First-principles data

ordered Mg₀.₅Zn₀.₅O (P3̄m1, no. 164), -1.2% [112̄0] uniaxial strain | r²SCAN | electron effective mass: 0.35 m_e
Cd1 Ga4 Mg1 O8 (F4̄3m, no. 216) | GGA-PBEsol | bulk modulus: 174 GPa